Simulation summary

Formula, Space group, Case, Functional, Result
Ru2IrCo(100) surface, I4/mmm, 5.6 Å thin film, PBE, mean distance to the nearest neighbour 2.566 Å; distance between the film's outermost nuclei 3.649 Å; shortest distance between two atoms 2.526 Å
rhombohedral germanium selenide, -, "2D slab, 2L", rev-vdW-DF2, mean distance to the nearest neighbour 2.563 Å; height between the outermost atoms 5.862 Å; mean spacing of the layers 4.428 Å
Ag2PdSn(100) surface, Pmmn, 4.7 Å thin film, r2SCAN, mean distance to the nearest neighbour 2.713 Å; distance between the film's outermost nuclei 2.619 Å; shortest distance between two atoms 2.642 Å
Ta3Ga2(100) surface, P4/mbm, 3.4 Å thin film, PBEsol, mean distance to the nearest neighbour 2.695 Å; distance between the film's outermost nuclei 2.534 Å; shortest distance between two atoms 2.686 Å